DFT results

| compound | space group | case | theory | remark | result | experimental value |
|---|---|---|---|---|---|---|
| YAgAl$_4$Ge$_2$ | R$\bar{3}$m | copper replacing silver (Cu$_{\mathrm{Ag}}$), on 1 of 4 sublattice sites | r²SCAN | - | substitution energy -0.80 eV | - |
| HfW$_2$MoSi$_8$ | Fmmm | aluminum replacing silicon (Al$_{\mathrm{Si}}$) (next to 1 Mo, 5 Si and 4 W), on 1 of 16 sublattice sites | PBEsol | - | density of states within about 0.4 eV of the Fermi level 0.315 states/eV per atom | - |
| ordered Ge$_{0.25}$Si$_{0.75}$ | Pmmn | - | LDA | - | calculated smallest direct gap 0.545 eV | - |
| WCo$_2$Al | P4/mmm | - | r²SCAN | - | density of states within about 0.4 eV of the Fermi level 0.477 states/eV per atom | - |
| DyCoGa$_5$ | P4/mmm | neutral gallium vacancy (V$_{\mathrm{Ga}}$) (12-fold site), 28-atom cell, μ$_i$ = μ$_i$(pure element) | PBEsol | - | defect formation energy 1.69 eV | - |
| Al3PAs2 | Imm2 | (010) surface, 17.9 Å film | WC | - | ionization energy 5.31 eV | - |
| Mg$_{13}$Ag$_2$ | P$\bar{1}$ | indium replacing silver (In$_{\mathrm{Ag}}$), on 1 of 6 sublattice sites | HSE06 | - | substitution energy 0.25 eV | - |
| IrAsTe | - | film with its surfaces parallel to the (010) planes, approximately 12 Å thick, with S on the outermost Te sites | HSE06 | - | calculated smallest direct gap 1.619 eV | - |
| PbGeTeO$_6$ | P312 | (11$\bar{2}$0) slab, 7.7 Å thick layer | PBEsol | - | ionization energy 7.18 eV | - |
| GdRhSi | Pnma | (110) slab, 3.7 Å thick layer | optPBE-vdW | - | work function 3.57 eV | - |
| Pt$_5$Ni$_4$Cu | P4/mmm | (110) slab, 5.7 Å thick layer | r²SCAN | - | surface energy 2.23 J/m2 | - |
| Y$_2$Pt$_6$Si | R$\bar{3}$m | - | PET-OMAD-S (machine-learned potential) | - | shear modulus (Hill average) 62.29 GPa; Young's modulus (Hill average) 167.5 GPa; elastic constant C11 279.7 GPa; elastic constant C12 126.7 GPa; elastic constant C13 138.0 GPa; elastic constant C33 249.3 GPa | - |
| 24R-SiC | R3m | Zn substituting for Si (site 1 of 8), 4.17% Zn | Hartree-Fock | doubtful | calculated widest gap near the Fermi level 5.645 eV; calculated gap between filled and empty levels 5.645 eV | undoped SiC (24R, R3m): band gap 2.73 eV (indirect, exciton energy gap (exciton binding energy not added), low temperature, optical absorption and luminescence) |
| Ba4Zn2In | R-3m | (10-11) surface, 9.8 Å film | r²SCAN | - | density of states within about 0.2 eV of the Fermi level 0.804 states/eV per atom | - |
| GaAl2Te3 | C2/m | sheet, 1 layer | HSE06+D3(BJ) | - | calculated smallest direct gap 2.413 eV | - |
| TaAu$_2$Cu | P4/mmm | - | r²SCAN | - | volume 15.9 Å³/atom | - |